First-principles data

compound & symmetry & case & method & result \\
\hline
EuIrIn$_4$ & No. 63 & 151Eu Mössbauer parameters & DFT-r2SCAN & europium isomer shift referenced to EuF$_3$ -9.8 mm/s; Eu quadrupole coupling constant 13.69 mm/s; electric field gradient V$_{zz}$ at Eu 10.9 ×10²¹ V/m²; η$_Q$(Eu) 0.11 \\
NaEuPt2P2 & P63/mmc & 151Eu Mössbauer spectrum & DFT-r2SCAN & europium isomer shift referenced to EuF$_3$ -7.7 mm/s; Eu quadrupole coupling constant -3.12 mm/s; electric field gradient V$_{zz}$ at Eu -2.49 ×10²¹ V/m²; η$_Q$(Eu) 0.00 \\
Eu$_2$Pt$_3$CuSi$_4$ & No. 115 & 151Eu Mössbauer parameters & DFT-r2SCAN & europium isomer shift referenced to EuF$_3$ -7.6 mm/s; Eu quadrupole coupling constant 8.70 mm/s; electric field gradient V$_{zz}$ at Eu 6.92 ×10²¹ V/m²; η$_Q$(Eu) 0.66 \\
EuSi2 & I41/amd & 151Eu Mössbauer spectrum & DFT-r2SCAN & europium isomer shift referenced to EuF$_3$ -8.6 mm/s; Eu quadrupole coupling constant -3.42 mm/s; electric field gradient V$_{zz}$ at Eu -2.72 ×10²¹ V/m²; η$_Q$(Eu) 0.01 \\
Rb$_3$EuV$_2$O$_8$ & No. 164 & 151Eu Mössbauer parameters & DFT-r2SCAN & europium isomer shift referenced to EuF$_3$ 2.0 mm/s \\
EuMgRuH$_6$ & No. 216 & 151Eu Mössbauer parameters & DFT-r2SCAN & europium isomer shift referenced to EuF$_3$ -9.2 mm/s; Eu quadrupole coupling constant 0.00 mm/s \\
EuPdZn & Pnma & 151Eu Mössbauer spectrum & DFT-r2SCAN & europium isomer shift referenced to EuF$_3$ -6.1 mm/s; Eu quadrupole coupling constant 3.77 mm/s; electric field gradient V$_{zz}$ at Eu 3.00 ×10²¹ V/m²; η$_Q$(Eu) 0.82 \\
CaEuPBr & No. 160 & 151Eu Mössbauer parameters & r2SCAN+rVV10 & europium isomer shift referenced to EuF$_3$ -10.2 mm/s; Eu quadrupole coupling constant 7.65 mm/s; electric field gradient V$_{zz}$ at Eu 6.09 ×10²¹ V/m²; η$_Q$(Eu) 0.00 \\
Ba2EuAlO5 & No. 4 & Mössbauer hyperfine parameters of 151Eu & DFT-r2SCAN & europium isomer shift referenced to EuF$_3$ 2.3 mm/s \\
EuMn2O8 & P-3m1 & 151Eu Mössbauer spectrum & r2SCAN+rVV10 & europium isomer shift referenced to EuF$_3$ -3.7 mm/s \\
BaEuCd$_4$ & No. 191 & 151Eu Mössbauer parameters & DFT-r2SCAN & europium isomer shift referenced to EuF$_3$ -8.4 mm/s; Eu quadrupole coupling constant 11.63 mm/s; electric field gradient V$_{zz}$ at Eu 9.26 ×10²¹ V/m²; η$_Q$(Eu) 0.00 \\
SrEuZnTe3 & Cmcm & 151Eu Mössbauer spectrum & r2SCAN+rVV10 & europium isomer shift referenced to EuF$_3$ -12.0 mm/s; Eu quadrupole coupling constant -2.93 mm/s; electric field gradient V$_{zz}$ at Eu -2.33 ×10²¹ V/m²; η$_Q$(Eu) 0.68 \\
Pb$_3$EuI$_8$ & No. 166 & 151Eu Mössbauer parameters & r2SCAN+rVV10 & europium isomer shift referenced to EuF$_3$ -13.1 mm/s; Eu quadrupole coupling constant 0.62 mm/s; electric field gradient V$_{zz}$ at Eu 0.49 ×10²¹ V/m²; η$_Q$(Eu) 0.00 \\
Eu$_2$Ta$_2$O$_7$Cl$_2$ & No. 12 & 151Eu Mössbauer parameters & DFT-r2SCAN & europium isomer shift referenced to EuF$_3$ 0.3 mm/s \\
BaEuAl$_4$O$_8$ & No. 162 & 151Eu Mössbauer parameters & DFT-r2SCAN & europium isomer shift referenced to EuF$_3$ -14.2 mm/s; Eu quadrupole coupling constant -15.29 mm/s; electric field gradient V$_{zz}$ at Eu -12.2 ×10²¹ V/m²; η$_Q$(Eu) 0.00 \\
KEuMnO3 & Cmcm & 151Eu Mössbauer spectrum & DFT-r2SCAN & europium isomer shift referenced to EuF$_3$ -1.9 mm/s \\